DFT results

r2SCAN+rVV10 run on rhombohedral Bi2Te3 in #166, Ti-for-Bi substitution finished: titanium Bader net charge at a total defect charge of +1 = 1.56 e, titanium Bader net charge at a total defect charge of 0 = 1.46 e